First-principles data

AgBr2 [P4/nmm], (111) surface / r²SCAN+rVV10 / surface energy σ 0.32 J/m^2
SiBCP [P3m1] / HSE06 hybrid DFT / theoretical smallest direct gap 4.08 eV / theoretical density 3.11 g/cm^3 / decomposition energy ΔEd (compound minus competing phases) 139 meV/atom
GaGeAsS [P6̄m2] / DD-r²SCANH with spin-orbit coupling / theoretical bandgap 1.31 eV
TlPS₄ [I4̄] / r²SCAN+rVV10 / theoretical density 4.08 g/cm^3 / decomposition energy ΔEd (compound minus competing phases) 77 meV/atom / cohesive energy (E_coh) 3.31 eV per atom
Zn₅Se₃Cl₄ [C2/m] / r2SCAN meta-GGA / effective mass of electrons 0.31 m_0
NaSrHgBi [F4̄3m] / r²SCAN+rVV10 / net magnetic moment μ 0.00 μ_B/atom
SrPb4Se5 [I4/m] / r²SCAN+rVV10 / shear modulus 29 GPa / tensile modulus 73 GPa
ordered AgMg₂.₅Cd₁.₅I₉ [P321] / r²SCAN+rVV10 / shear modulus 9 GPa / tensile modulus 23 GPa
TaRu₃C(100) surface [Pm3̄m] / r2SCAN meta-GGA / work function 4.19 eV
Ca₈Mg₂NiPt [Imm2] / r2SCAN meta-GGA / cell volume per atom 30.9 Å3/atom
HfSnS₃ [Pnma] / HSE06+D3 / net magnetic moment μ 0.00 μ_B/atom
Ag₂CdSiTe₄ [Pmn2₁] / r2SCAN meta-GGA / bulk modulus 43 GPa
Sr2CaAs2 [I-42d] / r²SCAN+rVV10 / cell volume per atom 30.2 Å3/atom
MoB2 [R-3m], (01-15) surface / DFT (PBEsol) / surface energy σ 2.47 J/m^2
Sc7O8 [Fm-3m] / r2SCAN meta-GGA / electrical resistivity of a square nanowire 8 nm wide at 300 K (r2SCAN) 42.1 μΩ·cm
FeRh₁₅O₂₄ [P1] / r²SCAN+U / E_form -1.02 eV per atom
gaudefroyite (Ca₄Mn₃O₃(BO₃)₃(CO₃)) / Boltzmann equation in r²SCAN+U / κC/(κP + κC) at T = 300 K (r2SCAN+U phonon BTE) 25.42 % / average phonon linewidth-to-frequency ratio at 300 K from the Boltzmann transport equation with r2SCAN+U 2.76 %
Mo₇Tc [Im3̄m], spin-orbit: if heavy / r2SCAN meta-GGA / r2SCAN electron-phonon resistivity at 300 K in the lowest-resistivity direction, including any SOC correction 14.19 μΩ·cm / resistivity anisotropy ρ_max/ρ_min (r2SCAN, with any spin-orbit correction) 1.00 / electrical resistivity due to phonon scattering at 77 K in the Ziman approximation, using r2SCAN with any correction for spin-orbit interaction 1.69 μΩ·cm / r2SCAN phonon-limited temperature coefficient of resistivity α at 300 K with any correction for spin-orbit coupling 0.375 % per K / electron transport relaxation time τtr at 300 K (Drude model, r2SCAN, incl. any SOC correction) 7.4 fs / unscreened free-carrier plasma energy (r2SCAN meta-GGA, any SOC correction included) 6.82 eV
Li₅InSe₄ [Pbca], temperature: 300 / Boltzmann equation in PET-MAD, on a structure that the potential relaxed and DFT didn't / relative coherence contribution to the lattice thermal conductivity at 300 K (BTE, machine-learned potential) 13.03 % / four-phonon scattering rate normalized to the total rate for heat-carrying phonons at 300 K (BTE with MLP force constants) 7.9 % / Λ50 at 300 K (phonon BTE, MLIP) 54.9 nm / κ_lat (a axis, 300 K, MLIP-BTE) 1.32 W/(m·K) / lattice contribution to the thermal conductivity along b at 300 K (Boltzmann transport, ML interatomic potential) 1.69 W/(m·K) / lattice thermal conductivity along the c axis at 300 K (BTE, MLIP) 1.60 W/(m·K)
GaHfNbO₆ [I4̄] / HSE06 hybrid DFT / theoretical bandgap 3.98 eV
Ca₂Th₄P₅ [I4/mmm] / r2SCAN meta-GGA / cell volume per atom 24.9 Å3/atom
PbIn₈O₈ [Fm3̄m] / r2SCAN meta-GGA / spectral width of the hyperbolic region 0.00 eV / C* 33 / CIELAB lightness 53 / CIE a* 30 / CIELAB yellow-blue coordinate b* -14 / smallest eigenvalue of the plasma frequency tensor 2.74 eV
Ba10Mg2Al2RuTa2W3O30 [Immm] / r²SCAN+U / theoretical density 7.55 g/cm^3
CuGe₂P₃ [Imm2] / HSE06 with spin-orbit coupling / Eg,dir − Eg (HSE06+SOC) 0.27 eV / SOC-induced band gap narrowing (HSE06) 0.00 eV